First-principles data

Formula; Space group; Theory; Bulk elastic modulus [GPa]
In3HfN4; Pm-3m; MACE-MPA-0 (machine-learned potential); 160
AlGaNP; Pmc21; SevenNet-l3i5 (machine-learned potential); 76